DFT results

B on Ga's site at the threading mixed (a+c) dislocation in GaN (space group P63mc) (Burgers vector 1/3⟨11-23⟩, line along [0001], glide plane (1-100), lowest core structure found, one defect per 10.4 Å of line) was studied in HSE06 on r²SCAN geometries (remark: not checked against measurements), where its equilibrium charge state q at the dislocation core for EF = E_VBM + Eg/2 equals 0.00 e and its equilibrium charge state q in the bulk for EF = E_VBM + Eg/2 equals 0.00 e. Ga replacing As at a full screw dislocation in GaAs (space group #216) (Burgers vector 1/2⟨110⟩, line along ⟨110⟩, core structure: glide set, reconstructed with a double period, one defect per 16.0 Å of line) was studied in HSE06 on r²SCAN geometries (remark: not checked against measurements), where its equilibrium charge state q at the dislocation core for EF = E_VBM + Eg/2 equals 0.00 e, its equilibrium charge state q in the bulk for EF = E_VBM + Eg/2 equals -1 e, its (0/-1) transition level above the bulk valence band maximum for the defect at the dislocation core equals 0.76 eV, its (-1/-2) transition level above the bulk valence band maximum for the defect at the dislocation core equals 0.96 eV, its bulk defect level (+1/0) above Ev equals 0.13 eV and its bulk defect level (0/-1) above Ev equals 0.33 eV.